PBEsol predicts that CdMg4O5 (space group #71) has a mean electron mass of 0.29 electron masses. PBE gives AgAlCl4 (silver tetrachloroaluminate) (space group #2) a mean electron mass of 0.40 electron masses.